Calculated properties

G0W0 from PBEsol run on tetragonal Al1 Re4 Ti5 [P4/mmm], start: PBEsol finished: PBEsol+G0W0 quasiparticle lifetime of electrons 2 eV above the Fermi level = 11.5 fs, inelastic mean free path λ for electrons at 2 eV from one-shot GW with a PBEsol starting point = 2.6 nm, hole lifetime at 2 eV (G0W0 on PBEsol) = 4.1 fs, hole inelastic mean free path at 2 eV (G0W0 on top of PBEsol) = 0.9 nm, inelastic mean free path λ for electrons at 5 eV from one-shot GW with a PBEsol starting point = 0.62 nm